DFT results

We ran DFT (PBE) on PtSi$_4$Ti$_3$ (space group Pm, #6) (-1.5% uniaxial strain along [001]) and found that its density of electronic states g(E) within roughly 0.2 eV on either side of the Fermi level is 0.628 states/eV per atom. We ran DFT (PBE) on NbO$_4$Ti (space group Cmmm, #65) and found that its density of electronic states g(E) within roughly 0.2 eV on either side of the Fermi level is 0.596 states/eV per atom. We ran DFT (LDA) on Co$_7$Mn (space group P4/mmm, #123) and found that its density of electronic states g(E) within roughly 0.2 eV on either side of the Fermi level is 1.540 states/eV per atom, its degree of spin polarisation around E$_F$ is -53.50 % and its highest spin moment of any atom is 2.426 μB. We ran rSCAN on CHfNTi (space group R3m, #160) (+0.5% uniaxial strain along [11-20]) and found that its density of electronic states g(E) within roughly 0.2 eV on either side of the Fermi level is 0.298 states/eV per atom and its average v$_F$ is 6.662 10⁵ m/s. When rock salt CTa (space group Fm-3m, #225) is calculated with DFT (PBE), the density of electronic states g(E) within roughly 0.2 eV on either side of the Fermi level is 0.321 states/eV per atom, the average v$_F$ is 9.444 10⁵ m/s, the Hill-averaged shear modulus G$_H$ is 218.5 GPa, the aggregate Young's modulus Y (VRH) is 535.7 GPa, the c$_{11}$ is 727.5 GPa and the c$_{12}$ is 125.3 GPa. Experiment gives it a shear modulus of 220 GPa (B1, 300 K), a Young's modulus of 560 GPa, a C11 of 550 GPa (B1, single crystal, neutron data) and a C12 of 150 GPa (B1, single crystal, neutron data). When GeHf$_2$SiTe$_2$ (space group P-4m2, #115) (+3% biaxial strain in the (001) plane, other dimensions held) is calculated with DFT (PBE) (remark: doubtful), the density of electronic states g(E) within roughly 0.2 eV on either side of the Fermi level is 0.098 states/eV per atom. We ran DFT (PBEsol) on CoCu (space group Cmme, #67) and found that its density of electronic states g(E) within roughly 0.2 eV on either side of the Fermi level is 0.850 states/eV per atom, its average v$_F$ is 3.576 10⁵ m/s, its degree of spin polarisation around E$_F$ is -63.12 % and its highest spin moment of any atom is 1.766 μB. When KLaSe$_6$Ti$_2$ (space group P4/mmm, #123) is calculated with DFT (PBE), the density of electronic states g(E) within roughly 0.2 eV on either side of the Fermi level is 0.321 states/eV per atom.